{"compound": "(101) surface of α-cristobalite SiO₂ with 4.9 Q³ silanols/nm²", "system": "band of the O-H stretch of hydrogen-bonded OH bonded to Si (2 modes per cell) at the reacting site before the step Hf-O-H* + AlMe3 → Hf-O-AlMe2* + CH4 (earlier: HfCl4 binds at O-H and loses Cl as HCl, then H2O replaces the grafted group's Cl with OH, releasing HCl (three times)), 1.6 nm² cell", "method": "r2SCAN+rVV10", "remark": "such values missed their lab check in r2SCAN+rVV10", "harmonic wavenumber (intensity-weighted mean) [cm-1]": 3338, "harmonic wavenumber with D in place of H [cm-1]": 2438}
{"compound": "β-Si3N4(0001) with 6.0 NH2 and 6.0 NH per nm²", "system": "band of the rock of CH3 bonded to N (the highest in wavenumber of 3 such; 2 modes per cell) at the reacting site after the step N-H* + HfCp(NMe2)3 → N-Hf(C5H5)(NMe2)2* + HNMe2, 1.5 nm² cell", "method": "r2SCAN+rVV10", "remark": "such values missed their lab check in r2SCAN+rVV10; the product may have lower forms", "harmonic wavenumber (intensity-weighted mean) [cm-1]": 1265}
{"compound": "adsorbate-free Mo(110)", "system": "band of the Mo-F stretch of F bonded to Mo and W (4 modes per cell) at the reacting site before the step WF5* → WF4* + F* (earlier: WF6 dissociates at its bond to F), 1.1 nm² cell", "method": "PBEsol", "remark": "such values missed their lab check in r2SCAN+rVV10", "harmonic wavenumber (intensity-weighted mean) [cm-1]": 347}